Computed values

ScGd₃O (#221) was studied in DFT-PBEsol (remark: not the ground state), where its a equals 4.827 Å, its density ρ equals 7.866 g/cc, its ⟨d_NN⟩ equals 2.613 Å, its distance from oxygen to the closest atom in its first coordination shell equals 2.413 Å and its maximum first-shell bond length around oxygen equals 2.413 Å.
Within DFT (r2SCAN), InK₂CsCl₆ (#146) ((0001) biaxial strain, ε = +1%) is found to have an a of 7.795 Å, a lattice constant c of 19.87 Å, a density ρ of 2.567 g/cc, a ⟨d_NN⟩ of 2.741 Å, a distance from potassium to the closest atom in its first coordination shell of 3.076 Å and a maximum first-shell bond length around potassium of 3.311 Å.
NiAg₄ (#12) was studied in DFT-PBEsol, where its a equals 4.857 Å, its unit cell dimension b equals 2.801 Å, its lattice constant c equals 11.45 Å, its density ρ equals 10.56 g/cc, its ⟨d_NN⟩ equals 2.705 Å and its Ag–neighbour distance averaged over the 12 closest atoms equals 2.812 Å.
Within r²SCAN+rVV10, BaBi2Te4 (R-3m) is found to have an a of 4.538 Å, a lattice constant c of 43.73 Å, a density ρ of 6.807 g/cc and a ⟨d_NN⟩ of 3.195 Å.
AlGaB₂N₄ (#6) ((010) biaxial strain, ε = +3%) was studied in DFT (r2SCAN), where its a equals 4.761 Å, its unit cell dimension b equals 2.796 Å, its lattice constant c equals 5.189 Å, its density ρ equals 4.191 g/cc, its ⟨d_NN⟩ equals 1.692 Å and its distance from nitrogen to the closest atom in its first coordination shell equals 1.579 Å.
Within DFT-PBEsol, ScBaB₂O₆ (#148) is found to have an a of 5.164 Å, a lattice constant c of 16.75 Å, a density ρ of 3.863 g/cc and a ⟨d_NN⟩ of 1.585 Å.
Measurements on YNbO4 (C2/c) find a density of 5.52 g/cm³. YNbO4 (C2/m) was studied in DFT (r2SCAN), where its a equals 13.48 Å, its unit cell dimension b equals 3.975 Å, its lattice constant c equals 7.140 Å, its density ρ equals 4.448 g/cc, its ⟨d_NN⟩ equals 1.969 Å and its β (conventional cell) equals 106.3 deg.
In₂Au₂Sb (#164) ([11-20] axis strained uniaxially by -1.5%) was studied in DFT (r2SCAN), where its a equals 4.523 Å, its lattice constant c equals 6.919 Å, its density ρ equals 10.27 g/cc, its ⟨d_NN⟩ equals 2.811 Å, its distance from gold to the closest atom in its first coordination shell equals 2.768 Å and its maximum first-shell bond length around gold equals 2.997 Å.
CoTeI (#59) ([100] axis strained uniaxially by +2.4%) was studied in r²SCAN+rVV10, where its a equals 3.862 Å, its unit cell dimension b equals 5.038 Å, its lattice constant c equals 8.170 Å, its density ρ equals 6.548 g/cc, its ⟨d_NN⟩ equals 2.569 Å and its distance from iodine to the closest atom in its first coordination shell equals 2.608 Å.
As measured, ZnGeO3 (ilmenite type, high-pressure phase, R-3) has a = 4.957, c = 13.86 Å. ilmenite-type ZnGeO₃ (#148) ((0001) biaxial strain, ε = -1.2%) was studied in DFT (r2SCAN), where its a equals 4.907 Å, its lattice constant c equals 13.98 Å, its density ρ equals 6.360 g/cc, its ⟨d_NN⟩ equals 1.884 Å, its distance from zinc to the closest atom in its first coordination shell equals 1.984 Å and its maximum first-shell bond length around zinc equals 1.984 Å.
Within DFT-PBEsol, Be₂LiNaP₂ (#164) is found to have an a of 3.642 Å, a lattice constant c of 7.898 Å, a density ρ of 2.011 g/cc and a ⟨d_NN⟩ of 2.358 Å.
Within DFT (r2SCAN), TaTiNb4Si4 (P4/m) is found to have an a of 6.686 Å, a lattice constant c of 3.501 Å, a density ρ of 7.563 g/cc, a ⟨d_NN⟩ of 2.521 Å, a distance from silicon to the closest atom in its first coordination shell of 2.408 Å and a maximum first-shell bond length around silicon of 2.688 Å.
Within DFT (r2SCAN), MgCaO2 (R-3m) (-2.4% biaxial strain in the (0001) plane) is found to have an a of 3.110 Å, a lattice constant c of 15.84 Å, a density ρ of 3.617 g/cc, a ⟨d_NN⟩ of 2.192 Å, a distance from oxygen to the closest atom in its first coordination shell of 2.152 Å and a maximum first-shell bond length around oxygen of 2.311 Å.
Within DFT (r2SCAN), Zn₂SnCdTe₄ (#12) is found to have an a of 14.07 Å, a unit cell dimension b of 4.217 Å, a lattice constant c of 7.260 Å, a density ρ of 6.829 g/cc, a ⟨d_NN⟩ of 2.916 Å and a β (conventional cell) of 100.0 deg.
Au₂Nb₅Ta₃ (#38) (under 4 GPa) was studied in DFT (r2SCAN), where its a equals 3.443 Å, its unit cell dimension b equals 4.399 Å, its lattice constant c equals 23.03 Å, its density ρ equals 13.34 g/cc, its ⟨d_NN⟩ equals 2.793 Å and its distance from niobium to the closest atom in its first coordination shell equals 2.793 Å.
Ba₃SiO (#74) (under 6 GPa) was studied in DFT (r2SCAN), where its a equals 7.271 Å, its unit cell dimension b equals 10.30 Å, its lattice constant c equals 7.346 Å, its density ρ equals 5.504 g/cc, its ⟨d_NN⟩ equals 2.729 Å and its distance from oxygen to the closest atom in its first coordination shell equals 2.617 Å.
Zn₂Mg₃O₅ (#12) was studied in DFT (r2SCAN), where its a equals 9.927 Å, its unit cell dimension b equals 2.993 Å, its lattice constant c equals 7.323 Å, its density ρ equals 4.976 g/cc, its ⟨d_NN⟩ equals 2.105 Å and its β (conventional cell) equals 119.5 deg.
Within DFT (r2SCAN), Pb₂BaF₆ (#71) is found to have an a of 4.264 Å, a unit cell dimension b of 6.008 Å, a lattice constant c of 12.72 Å, a density ρ of 6.785 g/cc, a ⟨d_NN⟩ of 2.566 Å and a distance from lead to the closest atom in its first coordination shell of 2.548 Å.
Within DFT (r2SCAN), Hf3MoRu2 (P4/mmm) is found to have an a of 3.239 Å, a lattice constant c of 9.882 Å, a density ρ of 13.36 g/cc and a ⟨d_NN⟩ of 2.812 Å.
When unstrained AlTi2N (MAX phase, P63/mmc) is measured, a = 2.98, c = 13.61 Å. When unstrained AlTi2N (P63/mmc) is measured, the density is 4.31 g/cm³ (ceramic). Within DFT (r2SCAN), AlTi₂N (#194) ((0001) biaxial strain, ε = +0.5%) is found to have an a of 2.993 Å, a lattice constant c of 13.57 Å, a density ρ of 4.315 g/cc, a ⟨d_NN⟩ of 2.266 Å, a distance from aluminum to the closest atom in its first coordination shell of 2.823 Å and a maximum first-shell bond length around aluminum of 2.993 Å.
In the lab, unstrained CdSnO3 (perovskite type, Pnma) shows a density of 7.615 g/cm³ (X-ray cell volume). Within DFT (r2SCAN), CdSnO3 (P21/m) (-0.75% uniaxial strain along [010]) is found to have an a of 5.843 Å, a unit cell dimension b of 3.228 Å, a lattice constant c of 8.357 Å, a density ρ of 6.208 g/cc, a ⟨d_NN⟩ of 2.057 Å and a distance from oxygen to the closest atom in its first coordination shell of 2.005 Å.
ScSb₂Se₂S₂Br (#12) ([010] axis strained uniaxially by -1%) was studied in r²SCAN+D3(BJ), where its a equals 12.61 Å, its unit cell dimension b equals 3.766 Å, its lattice constant c equals 9.468 Å, its density ρ equals 4.909 g/cc, its ⟨d_NN⟩ equals 2.685 Å and its distance from selenium to the closest atom in its first coordination shell equals 2.670 Å.
Cu₂NiLa (#160) was studied in DFT (r2SCAN), where its a equals 4.151 Å, its lattice constant c equals 14.43 Å, its density ρ equals 7.515 g/cc and its ⟨d_NN⟩ equals 2.533 Å.
Within DFT (r2SCAN), Mg2SeTe (P3m1) is found to have an a of 4.391 Å, a lattice constant c of 7.136 Å, a density ρ of 3.556 g/cc, a ⟨d_NN⟩ of 2.631 Å, a distance from selenium to the closest atom in its first coordination shell of 2.573 Å and a maximum first-shell bond length around selenium of 2.633 Å.